DFT results

1. InAlS₃ [Cmc2₁, orthorhombic], nanosheet, 1 layer thick: r²SCAN+D3(BJ) ΔH_f -1.0 eV atom⁻¹
2. Sb₄SSe₃Te₂ [Cm, monoclinic], S(Sb) (q = 0) center (site 2 of 4), 30-atom host supercell: r²SCAN+D3(BJ) mean radial displacement of the defect's first coordination shell (positive outward) 0.064 angstrom, maximum host-atom displacement 0.214 angstrom
3. MoVC₂(101̄0) slab [P3̄m1, trigonal], thickness t = 12.4 Å: r²SCAN+D3(BJ)-ATM surface energy σ 2.4 J m⁻²
4. Mg2AgAlSe4 [I-42m], (100) surface, 5.9 Å film: HSEsol calculated band-gap energy 2.2 eV
5. Cd₄HgS₂Se₃(112̄0) slab [R3m, rhombohedral], thickness t = 8.5 Å: TASK electron affinity (EA) 3.7 eV
6. LiZnCl₃ [Cmc2₁, orthorhombic], nanosheet, layer count 3: DFT-LDA electron affinity (EA) 3.7 eV
7. MgTi₂Ga₂(1 0 0) slab [P4/mbm, tetragonal], thickness t = 3.5 Å: r2SCAN meta-GGA electronic density of states near the Fermi level (within about 0.2 eV) 1.355 states/eV per atom
8. Ti₃Sn [Pm3̄m, cubic], Zr(Sn) center, 1-in-8 replacement: r²SCAN-L (remark: doubtful: it includes the strain energy of another functional's geometry) energy of substitution 1.3 eV
9. Nb₂PdPtGe₂ [Pmc2₁, orthorhombic]: PET-OMat-S (machine-learned potential) mean atomic volume 16 Å³/atom
10. TaNbSbO₇F [Amm2, orthorhombic]: B3PW91 calculated band-gap energy 3.5 eV
11. Sc₃CuAl₂(1 0 1) slab [P4/mmm, tetragonal], thickness t = 9.2 Å: r2SCAN meta-GGA surface energy σ 1.6 J m⁻²
12. Bi₂TeSeS [C2/m, monoclinic]: r²SCAN+D3(BJ) conduction-band effective mass 0.13 m0
13. Ni₇Al₃ [C2/m, monoclinic], V(Al) (q = 0) center (next to 2 Al and 10 Ni), 30-atom host supercell: TM electronic density of states near the Fermi level (within about 0.4 eV) 0.919 states/eV per atom
14. Ga₄Al₂NP₅ [P3m1, trigonal], V(Al) (q = 0) center (site 2 of 2), 36-atom host supercell: DFT (PBEsol) mean radial displacement of the defect's first coordination shell (positive outward) -0.239 angstrom, maximum host-atom displacement 0.310 angstrom
15. MgZn₂O₃(112̄0) slab [P3̄m1, trigonal], thickness t = 7.5 Å: OFR2 ionization potential 4.8 eV
16. Co8Au [I4/mmm], (001) surface, 5.3 Å film: r2SCAN meta-GGA electronic density of states near the Fermi level (within about 0.2 eV) 0.764 states/eV per atom, spin polarization near E_F -60.07 %, max. atomic spin moment m_s 2.054 μB
17. Ba₂YHfO₆ [Fm3̄m, cubic], Mo(Hf) center, 1-in-4 replacement: r2SCAN meta-GGA unit-cell edge length a 8.538 angstrom, ⟨d_NN⟩ (dopant site, 6-fold coordination) 1.934 angstrom, per-atom volume change ΔV/V_0 -1.933 %
18. CsTiO6I [P312], (11-20) surface, 5.2 Å film: HSE06 hybrid DFT calculated E_g^dir 4.147 eV
19. NaAlSe₂ [C2/c, monoclinic], Sb(Se) center, 1-in-16 replacement: TPSSh calculated largest spacing between adjacent energy levels near the Fermi level 1.715 eV, calculated energy separation between the highest filled and lowest empty states 0.950 eV, net spin magnetisation per cell 1 μB, max. atomic spin moment m_s 0.455 μB
20. TiPt₃S₃Se₅ [Cm, monoclinic], Bi(Se) center (site 5 of 5), 1-in-10 replacement: r²SCAN+D3(BJ)-ATM calculated energy separation between the highest filled and lowest empty states 0.000 eV
21. FeCo₂Al₈(0 0 1) slab [Immm, orthorhombic], thickness t = 5.3 Å: r2SCAN meta-GGA (remark: not the ground state; doubtful) workfunction 4.5 eV
22. Cu₂HfS₃(0 1 0) slab [P2₁/m, monoclinic], thickness t = 3.6 Å: HISS calculated E_g^dir 2.570 eV
23. K₄MnBr₆ [R3̄c, rhombohedral], Mn(Br) (q = 0) center, 44-atom host supercell: HSE06 hybrid DFT maximum host-atom displacement 0.315 angstrom
24. Cu₂ZrSSeTe [C2/m, monoclinic]: HSE06 hybrid DFT mean atomic volume 23 Å³/atom
25. Cu₃Nb₂O₈(0 1 0) slab [P1̄, triclinic], thickness t = 14.4 Å: vdW-DF2 (remark: not the ground state; doubtful) workfunction 4.1 eV
26. molybdenum dichloride dioxide (MoO₂Cl₂) [Pmc2₁, orthorhombic], nanosheet, 1 layer thick: r²SCAN+rVV10 electron affinity (EA) 5.9 eV
27. SrCaHgP₂ [Cmc2₁, orthorhombic]: MACE-MPA-0 (machine-learned potential) ΔH_f -0.8 eV atom⁻¹
28. YPd₂Sn [Fm3̄m, cubic]: r²SCAN+SOC electronic density of states near the Fermi level (within about 0.2 eV) 0.473 states/eV per atom, mean carrier speed at the Fermi energy 5.316 10⁵ m/s
29. YScO₄(0 1 0) slab [Cm, monoclinic], thickness t = 3.5 Å: r2SCAN meta-GGA surface energy σ 1.2 J m⁻²
30. yttrium(III) selenide (Y₂Se₃) [C2/m, monoclinic], V(Se) (q = 0) center (site 2 of 2), 30-atom host supercell: TM (remark: doubtful: the moment doesn't fit the electron count, so bands are partly filled on this k-mesh) net spin magnetisation per cell 0.817 μB, max. atomic spin moment m_s 0.089 μB
31. Ag4AlIn3Se8 [C2]: PET-OMat-S (machine-learned potential) bulk elastic modulus 45 GPa
32. alpha-osmium tetraphosphide, Co(Os) center, 1-in-6 replacement: EV93 (remark: doubtful) net spin magnetisation per cell 0.495 μB, max. atomic spin moment m_s 0.310 μB